{"formula": "the 180° domain wall on (010) in polar orthorhombic (Pca21) Hf0.750Ce0.250O2", "case": "with the tetragonal pattern reversed and the polar layers in register, which is locally Pbca, one random arrangement of 168 sites", "xc": "PBEsol on r2SCAN+rVV10 geometries", "remark": "not checked against measurements", "γ_DW [mJ/m²]": -8}
{"formula": "180-degree domain wall lying in (010) in ferroelectric Pca21 ZrO2", "case": "with the tetragonal pattern reversed and the polar layers in register, which is locally Pbca", "xc": "HSE06 on r2SCAN+rVV10 geometries", "remark": "not checked against measurements", "γ_DW [mJ/m²]": -3.7}
{"formula": "the 180° domain wall on (10-10) in wurtzite Al0.667Ca0.167Hf0.167N", "case": "the zigzag inversion boundary IDB*, one random arrangement of 216 sites", "xc": "HSE06 on r2SCAN+rVV10 geometries", "remark": "not checked against measurements", "γ_DW [mJ/m²]": 133, "average domain wall migration barrier per unit area for a one-step advance of a flat wall [mJ/m²]": 373}